DFT results

At the r2SCAN level, CaYIn2 (#225) shows a permittivity at 633 nm (ε1) of 5.8 and a permittivity at 633 nm (ε2) of 28.
According to r2SCAN+rVV10, ordered Bi2Se2.5S0.5 (#12) has a bulk modulus of 34 GPa.